First-principles data

Q: What does vdW-DF-cx give for Hf2SnPtSe8 (space group P3m1) (remark: doubtful: it includes the strain energy of another functional's geometry)?
A: The formation energy is -0.8 eV/atom.

Q: What does HSE06 give for Sn4PbS2Se3 (space group Imm2)?
A: The formation energy is -0.4 eV/atom.